* Pb2Sn2MgTe5 (space group R3m): SevenNet-l3i5 (machine-learned potential) (remark: without LO-TO splitting) highest Γ-point phonon frequency 173 cm⁻¹
* WMo5Pt2 (space group P-4m2): PET-OMat-S (machine-learned potential) (remark: without LO-TO splitting) highest Γ-point phonon frequency 252 cm⁻¹
* ZrCu5P (space group P4/mmm): PET-MAD-S 1.6 (machine-learned potential) (remark: without LO-TO splitting) highest Γ-point phonon frequency 297 cm⁻¹
* Zn2GeSiSbP3 (space group P1), constrained to the Zn2SnSiSbP3 lattice: DFT (r2SCAN) (remark: without LO-TO splitting) highest Γ-point phonon frequency 418 cm⁻¹
* GaAlB2N4 (space group Amm2): optB86b-vdW (remark: without LO-TO splitting) highest Γ-point phonon frequency 931 cm⁻¹
* VMnIrNi (space group Pmmm), +2% uniaxial deformation along [100]: DFT-PBEsol (remark: doubtful; without LO-TO splitting) highest Γ-point phonon frequency 263 cm⁻¹
* TiMo3Si2C6 (space group P3m1), +1.5% uniaxial deformation along [0001]: DFT-PBEsol (remark: without LO-TO splitting) highest Γ-point phonon frequency 752 cm⁻¹
* Pt3Cd (space group P4/mmm): DFT (LDA) (remark: without LO-TO splitting) highest Γ-point phonon frequency 191 cm⁻¹